With r2SCAN, we obtain for a missing Si atom near the SiO2/4H-SiC(1-100) interface (1.9 Å into the 4H-SiC from interface 1, at a site bonded to 4 C) (remark: one site in one model; the defect moves or rebonds away from this site; a broken-symmetry spin state; the same calculation in HSE06 missed its lab check) a defect effective U parameter centered on charge state -1 of 0.25 eV.